Computed values

TASK predicts that InAl7As7P (Cm, No. 8) has a calculated smallest direct gap of 2.420 eV.
LDA predicts that In2Ga2P3As (Pm, No. 6) (+1.5% isotropic strain within the (001) plane) (remark: doubtful: the gap is so narrow that the bands may be crossed or inverted) has a calculated smallest direct gap of 0.124 eV.
HSE06 predicts that Cs2PbBr4 (C2/m, No. 12) has a calculated smallest direct gap of 3.904 eV.
When unstrained MgF2 (P42/mnm) is measured, the band gap is 12.0 eV. GW (G0W0@PBE) gives rutile MgF2 (P42/mnm) (-3% biaxial strain in the (001) plane, other dimensions held) a calculated smallest direct gap of 11.96 eV.